Formula  System  Theory  Remark  Result
Cl at the Σ9 (114)[1-10] symmetric tilt grain boundary in fcc Cu  substituting for Cu 0.6 Å from the boundary plane, one solute atom per 1.08 nm²  r²SCAN  this method missed its lab check  E$_{seg}$ relative to a substitutional site in bulk Cu (negative if bound) -0.52 eV
Si at the Cu(111)/TaN(0001) coincidence interface with N-terminated WC-type TaN  0.66 nm² of interface per solute atom, surface cell ratio 4:3, relative rotation 30°, residual TaN strain -0.6% / -0.6%  GGA-PBEsol  not checked against measurements; an idealized interface, with no sites tried inside the TaN  segregation energy at the preferred site with respect to the substitutional position in bulk Cu (negative = exothermic) -0.52 eV
cobalt at the coincidence-lattice interface of copper (111) with the titanium-terminated (111) face of TiN  0.66 nm² of interface per solute atom, surface cell ratio 4:3, relative rotation 30°, residual TiN strain -2.4% / -2.4%  GGA-PBEsol  not checked against measurements; an idealized interface, with no sites tried inside the TiN  segregation energy at the preferred site with respect to the substitutional position in bulk Cu (negative = exothermic) -0.44 eV
sulfur at the commensurate interface between Cu(111) and the Ta-terminated (0001) surface of trigonal Ta$_{2}$N  substituting for Cu 3.2 Å from the interface plane, one solute atom per 0.72 nm², matched at 13:9 surface cells, rotated by 13.9°, Ta$_{2}$N strained by -1.2% and -1.2%  r²SCAN  not checked against measurements; an idealized interface, with no sites tried inside the Ta2N  E$_{seg}$ relative to a substitutional site in bulk Cu (negative if bound) -0.23 eV